DFT results

| Crystal | Symmetry | System | Functional | Remark | Result |
|---|---|---|---|---|---|
| SrIrCuO5 | C2/c, #15 | neutral Ir vacancy, supercell size: 32 atoms | DFT-LDA | doubtful: the cell, or its vacuum, may be too small for this result | density of states N(E) averaged over approximately EF ± 0.4 eV 0.765 states/eV per atom; total magnetic moment per cell 0.003 μB; maximum site-projected spin moment 0.001 μB |
| ordered In3Se1.5S2.5 | Cm, #8 | - | PET-MAD-S 1.6 (machine-learned potential) | - | mean atomic volume 25.4 Å^3/atom |
| Hg2ZnTe3 | Cc, #9 | - | GGA-PBEsol | - | lowest zone-center optical phonon frequency (negative if imaginary) 22.43 cm⁻¹ |
| Mg2Cd4S4TeSe | Cm, #8 | - | HSE | - | calculated band gap Eg 1.38 eV |
| MnFe2Si | Fm-3m, #225 | Fe-site W, 1 out of 16 | r²SCAN | doubtful | total magnetic moment per cell 22 μB; maximum site-projected spin moment 2.916 μB |
| LaSO | Cmce, #64 | (110) facet, film thickness 5.4 Å | PBEsol+D3(BJ) | - | calculated minimum direct energy gap 2.198 eV |
| TaTi2SiC4 | P3m1 | (11-20) surface, 6.5 Å film | r²SCAN | - | calculated band gap Eg 0.00 eV |
| InSnBi | P3m1, #156 | (11-20) facet, film thickness 5.1 Å | HSE | - | density of states N(E) averaged over approximately EF ± 0.2 eV 0.170 states/eV per atom |